First-principles data

When the recoil ejection of SiF from the surface of β-Si3N4(0001) with 6.0 F and 6.0 NH per nm² (kick 25° from the outward normal at a random open azimuth to the group SiF as a whole, which has 3 Si-N bonds to the surface and whose Si lies 1.28 Å below the highest atom, 1.50 nm² cell at 0 K, one trajectory after a recoil of 21.89 eV) is calculated with r2SCAN molecular dynamics, the potential energy change at 69.57 fs is 14.67 eV, the potential energy change at 92.06 fs is 15.80 eV and the potential energy change at 125.03 fs is 15.46 eV.

When one impact of a neutral 25 eV He atom on bare Si(100)-p(2×2) surface with asymmetric dimers (incident at 90° to the surface plane, undeflected path 1.79 and 0.84 Å from Si atoms at the top and 1.4 Å below it, respectively, target temperature 0 K, depth increasing inward from the highest host atom) is calculated with r2SCAN molecular dynamics (remark: one trajectory, not a mean), the potential energy change at 0.4 fs is 0.07 eV, the potential energy change at 2.3 fs is 0.27 eV, the potential energy change at 4.1 fs is 0.85 eV, the potential energy change at 6.1 fs is 2.07 eV, the potential energy change at 8.1 fs is 3.86 eV and the potential energy change at 10.1 fs is 7.06 eV.

We ran r2SCAN molecular dynamics on one impact of a neutral 48 eV Ar atom on graphite(0001) slab (θ = 0° from the surface normal, impact parameters b_1 = 0.70 Å and b_2 = 0.72 Å (both top-layer C), T_slab = 0 K, depth = 0 at the topmost host atom, negative above) (remark: one trajectory, not a mean) and found that its potential energy change at 183.2 fs is 14.61 eV and its potential energy change at 349.5 fs is 13.08 eV.

We ran r2SCAN molecular dynamics on one impact of a neutral 14.3 eV Xe atom on clean Pt(111) (target at 0 K, bombarded at 45° to the normal, line of incidence 0.88 and 1.29 Å from two Pt atoms in the top surface plane, depth zero at the highest host atom, negative on the vacuum side) (remark: one trajectory, not a mean) and found that its potential energy change at 295.7 fs is 3.92 eV.

We ran r2SCAN molecular dynamics on the recoil ejection of Ga(OH) from the surface of rearranged form of amorphous InGaZnO4 with OH (one run with Ga(OH) recoiling as a unit at an initial 16.61 eV along the outward normal, bound to the surface by 3 Ga–O bonds, its Ga starting 2.48 Å below the uppermost atom, 1.16 nm² supercell at 0 K) (remark: may be off, as the trajectory didn't conserve energy well; a learned potential made the glass) and found that its potential energy change at 8.73 fs is 1.25 eV, its potential energy change at 17.73 fs is 3.32 eV, its potential energy change at 28.23 fs is 5.37 eV, its potential energy change at 38.73 fs is 6.56 eV, its potential energy change at 52.23 fs is 7.70 eV and its potential energy change at 65.73 fs is 8.44 eV.

When one impact of a neutral 15 eV Ar atom on clean W(110) (perpendicular incidence, nominal impact point 0.1 Å from the midpoint of the top layer's widest interatomic gap, incidence axis 1.57 and 1.73 Å from W atoms in that layer, T_s = 0 K, depth zero at the host's topmost atom and increasing into the bulk) is calculated with r2SCAN molecular dynamics (remark: one trajectory, not a mean), the potential energy change at 1.3 fs is -0.03 eV, the potential energy change at 8.9 fs is 0.04 eV, the potential energy change at 16.6 fs is 0.46 eV, the potential energy change at 24.5 fs is 1.81 eV, the potential energy change at 33 fs is 5.31 eV and the potential energy change at 44.5 fs is 12.20 eV.

When one impact of a neutral 25 eV Ar atom on rearranged form of amorphous SiO2 with F (incident along the normal, on a line that passes 0.81 Å from F at the top and 1.47 Å from Si 1.3 Å below the top, slab at 0 K, depths below the host's highest atom, negative above it) is calculated with r2SCAN molecular dynamics (remark: the total energy wasn't well conserved; one trajectory, not a mean; a learned potential made the glass), the potential energy change at 1.2 fs is 0.00 eV, the potential energy change at 7.1 fs is 0.13 eV, the potential energy change at 13.1 fs is 1.67 eV, the potential energy change at 19.6 fs is 7.44 eV, the potential energy change at 21.1 fs is 8.11 eV and the potential energy change at 27.9 fs is 5.06 eV.

When one impact of a neutral 50 eV Ar atom on clean m-HfO2(-111) (target at 0 K, bombarded at normal incidence, line of incidence 0.83 Å from O (1.0 Å below the surface) and 1.46 Å from Hf (1.5 Å below), depth zero at the highest host atom, negative on the vacuum side) is calculated with r2SCAN molecular dynamics (remark: one trajectory, not a mean), the potential energy change at 26.5 fs is 22.60 eV, the potential energy change at 31.8 fs is 19.25 eV, the potential energy change at 93.7 fs is 29.05 eV, the potential energy change at 214.4 fs is 25.88 eV, the potential energy change at 279.7 fs is 22.33 eV and the potential energy change at 339.9 fs is 18.75 eV.

When the recoil ejection of AlF from the surface of fluorinated α-Al2O3(1-102), with 8.2 terminal F and 8.2 bridging F per nm² (kick along the outward normal to the group AlF as a whole with ligands that it shared with its neighbours, which has 5 Al-O and 2 F-Al bonds to the surface and whose Al lies 3.19 Å below the highest atom, 1.22 nm² cell at 0 K, one trajectory after a recoil of 21.16 eV) is calculated with r2SCAN molecular dynamics, the potential energy change at 5.82 fs is 2.86 eV, the potential energy change at 12.35 fs is 7.31 eV, the potential energy change at 20 fs is 9.48 eV, the potential energy change at 28.07 fs is 10.13 eV, the potential energy change at 37.5 fs is 10.29 eV and the potential energy change at 47.71 fs is 9.74 eV.

When one impact of a neutral 25 eV Cl atom on clean Mo(110) (incident at 90° to the surface plane, undeflected path 0.87 and 0.84 Å from Mo atoms at the top and 2.1 Å below it, respectively, target temperature 0 K, depth increasing inward from the highest host atom) is calculated with r2SCAN molecular dynamics (remark: one trajectory, not a mean), the potential energy change at 329 fs is 6.38 eV.

When the recoil ejection of GeH2 from the surface of H/Si0.5Ge0.5(100)-(2×1) (1 H per dimer atom) + HF (0.8 nm⁻²) (kick along the outward normal to the group GeH2 as a whole, which has 1 Ge-Si and 1 Ge-Ge bonds to the surface and whose Ge lies 1.38 Å below the highest atom, 1.22 nm² cell at 0 K, one trajectory after a recoil of 5.391 eV) is calculated with r2SCAN molecular dynamics, the potential energy change at 14.8 fs is 0.80 eV, the potential energy change at 29.8 fs is 2.02 eV, the potential energy change at 50.8 fs is 3.31 eV, the potential energy change at 85.3 fs is 4.13 eV, the potential energy change at 154.3 fs is 4.51 eV and the potential energy change at 289.3 fs is 4.57 eV.

We ran r2SCAN molecular dynamics on one impact of a neutral 50 eV Ar atom on clean Cu(111) (perpendicular incidence, nominal impact point 0.1 Å from the midpoint of the top layer's widest interatomic gap, incidence axis 1.36 and 1.47 Å from Cu atoms in that layer, T_s = 0 K, depth zero at the host's topmost atom and increasing into the bulk) (remark: one trajectory, not a mean) and found that its potential energy change at 0.8 fs is -0.03 eV, its potential energy change at 5 fs is 0.01 eV, its potential energy change at 9.2 fs is 0.38 eV, its potential energy change at 13.4 fs is 1.94 eV, its potential energy change at 17.8 fs is 7.65 eV and its potential energy change at 21.6 fs is 18.22 eV.

When the recoil ejection of Ge from the surface of bare Ge(100)-p(2×2) surface with asymmetric dimers (primary knock-on atom: outermost Ge with 3 Ge–Ge bonds to the surface, 6.674 eV along the outward normal, 1.28 nm² simulation cell, 0 K, one trajectory) is calculated with r2SCAN molecular dynamics, the potential energy change at 13.92 fs is 0.82 eV, the potential energy change at 25.88 fs is 2.04 eV, the potential energy change at 42.75 fs is 3.37 eV, the potential energy change at 63.22 fs is 4.09 eV, the potential energy change at 82.89 fs is 4.45 eV and the potential energy change at 109.53 fs is 4.77 eV.

We ran r2SCAN molecular dynamics on one impact of a neutral 25 eV He atom on monolayer of MoS2 (incident along the normal, on a line that passes 1.44 Å from S at the top and 1.89 Å from S at the top, slab at 0 K, depths below the host's highest atom, negative above it) (remark: one trajectory, not a mean) and found that its potential energy change at 10.3 fs is 6.43 eV, its potential energy change at 12.5 fs is 6.77 eV, its potential energy change at 17 fs is 6.59 eV, its potential energy change at 21.3 fs is 2.88 eV, its potential energy change at 23.2 fs is 1.19 eV and its potential energy change at 27.1 fs is 0.45 eV.

We ran r2SCAN molecular dynamics on the recoil ejection of S from the surface of bare zinc-blende ZnS(110) (single recoil event of 7.819 eV, S knocked outward at 0° to the surface normal, starting 0.01 Å below the highest atom, 3 S-Zn bonds to the substrate, 1.22 nm² supercell at 0 K) and found that its potential energy change at 7.97 fs is 0.79 eV, its potential energy change at 16.72 fs is 2.48 eV, its potential energy change at 25.25 fs is 3.96 eV, its potential energy change at 38.03 fs is 5.23 eV, its potential energy change at 54.18 fs is 5.81 eV and its potential energy change at 77.17 fs is 6.27 eV.